DFT results

GGA-PBEsol run on Mo4AlGeC2 in #187 finished: DOS within ~0.2 eV of E_F = 0.555 states/eV per atom
LDA run on HfZrTiSe6 in #8, uniaxial [100] strain of +2% finished: DOS within ~0.2 eV of E_F = 0.128 states/eV per atom
HSE run on Pt2Ni2Ru3Rh in #107 finished: DOS within ~0.2 eV of E_F = 0.757 states/eV per atom
mBEEF run on InGa3BAs5 in #160, external pressure of 4 GPa finished: DOS within ~0.2 eV of E_F = 0.025 states/eV per atom
SCAN+rVV10 run on AgIn5 in #65 finished: DOS within ~0.2 eV of E_F = 0.408 states/eV per atom
TM run on YRh2B2C in #139, external pressure of 20 GPa finished: DOS within ~0.2 eV of E_F = 0.312 states/eV per atom
LDA run on UPt2Sn in #194, +1.6% equibiaxial strain in (0001) finished: DOS within ~0.2 eV of E_F = 1.552 states/eV per atom, spin polarization P close to the Fermi level = 35.41 %, largest single-site spin moment (m_max) = 0.899 μ_B, energy difference ΔE with respect to the unstrained lattice = 4.847 meV per atom, direction-averaged in-plane stress σ_ip (positive for tension) = 2.398 GPa
rev-vdW-DF2 run on Ti2SnS3Se3 in #156, uniaxial [1-100] strain of -1.5% finished: DOS within ~0.2 eV of E_F = 0.202 states/eV per atom, energy difference ΔE with respect to the unstrained lattice = 1.824 meV per atom, uniaxial stress (tension positive) = -1.666 GPa
r²SCAN run on Ru2Co4Ni in #160 finished: DOS within ~0.2 eV of E_F = 1.022 states/eV per atom, spin polarization P close to the Fermi level = -26.00 %, largest single-site spin moment (m_max) = 1.931 μ_B
OFR2 run on Ti4MoGeSi2 in #44, -1.2% equibiaxial strain in (001) finished: DOS within ~0.2 eV of E_F = 0.627 states/eV per atom
GGA-PBEsol run on HfMoN2 in #187, -0.75% equibiaxial strain in (10-10) finished: DOS within ~0.2 eV of E_F = 0.367 states/eV per atom, energy difference ΔE with respect to the unstrained lattice = 1.997 meV per atom, direction-averaged in-plane stress σ_ip (positive for tension) = -3.656 GPa
BLYP run on RuTi3Al4 in #123 finished: DOS within ~0.2 eV of E_F = 0.904 states/eV per atom